According to r²SCAN, an O atom (bonded to 1 In, 1 Ga and 1 Zn; 2.79 Å from the defect) at an O vacancy with one H 2.1 Å away (charge -1; as H on metal; the missing O was bonded to 2 Ga and 1 Zn; the metals nearest to the vacant site are Ga at 1.4 Å, Ga at 1.4 Å, Zn at 2.1 Å, In at 3.1 Å and Zn at 3.1 Å) in amorphous indium gallium zinc oxide with an atomic ratio of In:Ga:Zn = 1:1:2 (remark: such values missed their lab check; a learned potential made the glass; metals trap two of the electrons, and in HSE06 such forms are almost never as stable as charge +1) has a C_Q (e²qQ/h) of ¹⁷O of 5.25 MHz and an asymmetry parameter of the nuclear quadrupole interaction of 0.18.
At the PBEsol on r2SCAN geometries level, rhodium diffusion by exchange with a vacancy in IrSi (iridium monosilicide) (space group Pnma) (starting pair Rh_Si–V_Si, lowest pair with Rh at Ir's site, cell axes with b < a < c, elemental or spontaneous-vacancy rich limits, no competing compounds) (remark: the same calculation in r2SCAN missed its lab check; an upper bound; diffusion in real samples may be far faster) shows a diffusion activation energy at the equilibrium vacancy concentration under Ir-rich conditions of 2.51 eV and a diffusion activation energy at the equilibrium vacancy concentration under Si-rich conditions of 3.97 eV.
According to HSE06, Sn on Zn's site in ZnTe (space group F-43m) (in its lowest form at each charge) (remark: not checked against measurements) has an elastic dipole P at charge 0, with Pij = P δij (positive for expansion of the host) of 8.5 eV.
At the optB88-vdW//rev-vdW-DF2 level, the reaction CH3CH2OH* + Cl* → CH3CH2O* + HCl* on Ru(0001) precovered with 5.9 Cl per nm² (supercell area of 1.02 nm²) (remark: not checked against measurements) shows a reaction energy relative to isolated adsorbed species, without coadsorbate interactions of 1.01 eV.
According to PBEsol on r2SCAN geometries, iron diffusing interstitially in HfB2 (hafnium diboride) (space group P6/mmm) (remark: not checked against measurements; may not be converged with the cell's size; a moment differs between the k-meshes; a structure wasn't relaxed in its final electronic state) has a formation energy of the highest transition state for Fe migration, referenced to bulk Fe of 8.92 eV.
According to RPBE, an ordered alloy with Al substituting for 1 of 16 Ge atoms in Ge (germanium) (space group Fd-3m) (Ge15Al (F-43m), uncharged cell, pure shear stress on (111) along [11-2], other stresses zero) (remark: not checked against measurements; earlier instabilities weren't tested) has an ideal shear strength (first maximum of the true stress) of 4.85 GPa, a γ_eng at τ_peak of 28 % and a change in ideal shear strength relative to the pure host of -1.9 %.
At the B3LYP-D4/C-PCM level, the Si–O bond-breaking reaction of the OH⁻ anion with the hafnium silicate cluster SiF3-OHf(OH)3 in water (3 added explicit waters, c(etchant) = 1 mol/L, along the associative path) (remark: this method missed its lab check; the metal has fewer neighbors than in many solids, so may react far more easily than its film; the metal may hold too few waters; forms with a further bridge, which can be much lower, were left out) shows a ΔG(lower → upper point) at T = 25 °C using the barrier-determining pair from ωB97M-V of 44.0 kJ/mol.
At the level of a mean-field microkinetic model on optB88-vdW//rev-vdW-DF2 (worse than guessing on published processes), thermal ALD of CuAl2 on Al-terminated θ-CuAl2(001) from Cu(hfac)(cod), then Al(C2H5)3 (doses: 10 Pa for 2 s then 100 Pa for 10 s, with 5 s purges, cod: 1,5-cyclooctadiene, hfac: hexafluoroacetylacetonate) (remark: this model missed its lab check; the precursor already loosens a ligand as it lands; the model has no sink for the precursor's carbon, so any that stays limits growth; saturation is unsure, as dense layers rebuild the surface; no growth of CuAl2, with solid C favoured; that may be false, as this functional puts deposition too far uphill; the co-reactant alone keeps depositing its own metal) shows a net number of Al atoms deposited per unit area per cycle at 300 °C of 0.00 atoms/nm², a net number of Cu atoms deposited per unit area per cycle at 300 °C of 0.00 atoms/nm², a net number of Al atoms deposited per unit area per cycle at 400 °C of 0.15 atoms/nm² and a net number of Cu atoms deposited per unit area per cycle at 400 °C of 0.00 atoms/nm².
At the r2SCAN+rVV10 level, the reaction P-O + H2S → P-SH + H-O of one molecule with one P-O bond in amorphous Si28B6P4O75 (BPSG, 3 B : 2 P : 14 Si) (at the saddle point for cleavage of one representative 1.57 Å bond between the attacked P, bound to 4 O, and the leaving O, bridging 1 P and 1 Si at 123°) (remark: the glass is a bond-switching model) shows an imaginary frequency ωi of the unstable mode in an otherwise rigid glass of 864 cm^-1, a P···O separation of the attacked centre and the leaving atom of 1.87 Å, a r(P_attacked–S_molecule) of 2.33 Å, a S(molecule)–H(transferred) distance of 1.49 Å and a d(O_leaving–H_transferred) of 1.36 Å.
At the r²SCAN level, rhodium diffusion by exchange with a vacancy in N2 Ta1 Ti1 (space group I41/amd) (ordered-alloy cell, substitutional defect at N as a complex with a N monovacancy) (remark: not checked against measurements) shows an Eb(solute–vacancy), with Eb > 0 for attraction of 0.30 eV.
At the r2SCAN + Kubo-Greenwood on PBEsol geometries level, randomly placed I atoms on Rh sites in Rh (space group Fm-3m) (2.9 per 100 lattice sites, atoms at rest, averaged over directions) shows a residual electrical resistivity of 12.5 uOhm cm and a ratio of residual resistivity ρ0 to defect content of 4.3 μΩ cm per % of sites.
According to r²SCAN, rock salt Zn0.67Mg0.33O with S on 4.17% of the anion sites (relaxed lattice parameters and positions (zero stress), one Zn32Mg16O46S2 SQS, no configurational averaging) (remark: the same calculation in r2SCAN+rVV10 missed its lab check) has an energy difference from the wurtzite phase, E − E_wurtzite of 111.9 meV per formula unit.
According to HSE06 on r2SCAN geometries, an O atom (bonded to 3 Ga; 2.68 Å from the defect) at interstitial H (charge +1; as a hydroxyl; nearest metals Ga at 2.3 Å, Zn at 2.3 Å, Ga at 2.6 Å, Ga at 2.7 Å and Ga at 2.8 Å) in amorphous Ga-Zn oxide (Ga:Zn = 5:1) (remark: such values missed their lab check; a learned potential made the glass; includes a lasting rearrangement of the glass) has a C_Q (e²qQ/h) of ¹⁷O of 5.95 MHz.
According to r²SCAN, chlorine diffusing interstitially in ZrSi2 (zirconium disilicide) (space group Cmcm) (equilibrium configuration Cl replacing Si (host Si ejected), highest transition state on the [100] path, 2 Zr and 8 Si nearest neighbours, Si sublattice displaced off ideal sites) (remark: rough, from a coarse k-mesh) has a V_rel of 25.5 Å3.
At the B2GP-PLYP-D3(BJ)//ωB97X-D3(BJ) level, the gas-phase ion-pair formation e⁻ + Ru(acac)2(cod) → Ru(acac)(cod)⁺ + acac⁻ + e⁻ (acac: acetylacetonato, cod: 1,5-cyclooctadiene) (remark: not checked against measurements) shows a thermochemical threshold Eth(0 K) of 6.83 eV.
At the r²SCAN level, a barium-on-hafnium substitution complexed with a carbon-on-oxygen substitution (BaHf–CO) in baddeleyite-type hafnium oxide (+2 charge state, on the oxygen site with 3 hafnium neighbors between 2.04 and 2.14 Å) shows a Bader charge of one O atom 2.7 Å from the defect center (higher value of the 2 types at that distance) of -1.28 e, a Bader charge of one O atom 2.8 Å from the defect center of -1.28 e, a Bader charge of one O atom 2.9 Å from the defect center of -1.31 e, a Bader charge of one O atom 3.0 Å from the defect center of -1.33 e, a Bader charge of one Hf atom 3.4 Å from the defect center of 2.60 e and a Bader charge of one O atom 3.4 Å from the defect center of -1.35 e.